First-principles data

YAH (YAlO₃), (112̄0) slab / DFT (r2SCAN) / E_surf 1.1 J/m^2
(001)-oriented MnP-type PdGe surface / r²SCAN+rVV10 (remark: perhaps lowered by a distortion) / E_surf 1.3 J/m^2
β-TaON (P21/c), (011) surface / r²SCAN+rVV10 / E_surf 2.1 J/m^2
(211)-oriented cubic Ba₂PdAg surface (Fm3̄m, cubic) / r²SCAN+rVV10 / E_surf 0.6 J/m^2
(100)-oriented cubic perovskite AgMgF₃ surface / DFT (r2SCAN) / E_surf 0.6 J/m^2
(001)-oriented tetragonal La₃Ta₂N₆ surface (I4/mmm, tetragonal) / DFT (r2SCAN) / E_surf 1.1 J/m^2
(111)-oriented monoclinic In₃SnCl₅ surface (Pc, monoclinic) / r²SCAN+rVV10 / E_surf 0.2 J/m^2
(0001)-oriented rhombohedral BS surface / DFT (r2SCAN) / E_surf 0.0 J/m^2
(110)-oriented cubic ZnIn₂S₄ surface / r²SCAN+rVV10 (remark: may be polar) / E_surf 0.8 J/m^2
KWO3 (Pm-3m), (310) surface / DFT (r2SCAN) / E_surf 1.2 J/m^2
(130)-oriented orthorhombic NaMgF₃ surface (Cmcm, orthorhombic) / DFT (r2SCAN) / E_surf 0.6 J/m^2
(100)-oriented cubic MgAuAs surface (F4̄3m, cubic), terminated at a different atomic plane / DFT (r2SCAN) / E_surf 0.8 J/m^2